GGA-PBEsol gives Ru diffusion along the Σ5(310)[001] STGB in fcc Rh (remark: the same calculation in r2SCAN missed its lab check) a vacancy-mediated migration barrier of substitutional Ru on Rh sites along [001], as an Ru–vacancy pair of 1.05 eV, a vacancy-mediated migration barrier of substitutional Ru on Rh sites along [1-30], as an Ru–vacancy pair of 1.18 eV and a Ru interstitial/interstitialcy migration energy, [001] direction of 0.35 eV.